formula  space group  case  theory  remark  result
AgEuAs  P6₃/mmc  neutral Va(As) defect, 24-atom simulation cell, with respect to the elemental phases  GGA-PBE  -  formation enthalpy 2.66 eV
ordered Si₀.₅Ge₂.₅N₄  Pm  C(N) defect (site 1 of 8), sublattice concentration 1/16  LDA  doubtful: it includes the strain energy of another functional's geometry  substitution energy 3.86 eV